Be2ZnH6 (C222) | DFT (PBEsol) | calculated bandgap energy 4.91 eV
NaLaPb2O6 (I-42m) | HSE06@PBE | calculated bandgap energy 0.81 eV
HfO2 (P42/nmc) | GW (G0W0 from PBE) | calculated bandgap energy 6.16 eV; vs measured: HfO2 (phase not stated): band gap = 5.6 eV (approximate, gate dielectric)
GeSb2S2Te2 (R-3m) | DFT (LDA) | calculated bandgap energy 0.00 eV
cubic BaTiO3 | DFT (PBEsol) | calculated bandgap energy 1.72 eV; vs measured: band gap = 3.41 eV (thermal gap from high-temperature equilibrium conductivity (above 600 C), conductivity minimum vs PO2)
MoSe2, sheet | WC | calculated bandgap energy 1.58 eV
InCu7O4 (C2/m), -2% (001) biaxial strain | DFT (r2SCAN) | calculated bandgap energy 0.41 eV
TiNb2Si6 (C222) | DFT (r2SCAN) | calculated bandgap energy 0.00 eV
NbMoO4 (Cmmm) | rSCAN | calculated bandgap energy 0.00 eV
Ga2AsSb (P3m1) | hybrid DFT (HSE06) | calculated bandgap energy 0.00 eV; vs measured: GaAs0.5Sb0.5 (alloy, F-43m): band gap = 0.81 eV
L12 MgAg3 (Pm-3m) | LDA (VWN)+SOC | calculated bandgap energy 0.00 eV
LuYOsMg (F-43m), uniaxially strained by +1.6% along [110] | DFT (PBEsol) | calculated bandgap energy 0.00 eV
cubic K3Bi (Fm-3m) | hybrid DFT (HSE06) | calculated bandgap energy 0.77 eV
Cs2SnCdI6 (P4/m), in the unit cell of Cs2SnGeI6 | HSE06@PBE | calculated bandgap energy 1.00 eV
SnGe2N4 (Imma), +2% (001) biaxial strain | HSE06@PBE | calculated bandgap energy 1.52 eV
WC3O8 (C2), pressurized to 4 GPa | DFT (PBEsol) | calculated bandgap energy 0.00 eV
CrMnSb2 (Pnnm), in the unit cell of CrMnAs2 | DFT (LDA) | calculated bandgap energy 0.00 eV
Na3Cl2I (P-3m1), biaxially strained by +2.4% in the (0001) plane, cell otherwise fixed | HSE06@PBE | calculated bandgap energy 3.88 eV
Se (P3_121), +2.4% (0001) biaxial strain | revPBE+D3(BJ) | calculated bandgap energy 0.54 eV; vs measured: unstrained Se (hexagonal, P3121): band gap = 1.74 eV (300 K)
wurtzite AlN | PBE0 | calculated bandgap energy 6.46 eV; vs measured: band gap = 6.2 eV (adamantine, 300 K)
Cs4SnTeS3 (Imm2), Cm order with 33% unlike pairs | HSEsol | calculated bandgap energy 2.71 eV
Sn2GeSi (Pm), -1% uniaxial strain along [001] | DFT (PBEsol) | calculated bandgap energy 0.00 eV
ordered Hf0.25Ti0.75O2 (C2/m), uniaxially strained by +0.8% along [001] | DFT (PBE) | calculated bandgap energy 1.95 eV
PbSiO4 (I-4m2), in the unit cell of GeSiO4 | PBE0@PBE | calculated bandgap energy 4.10 eV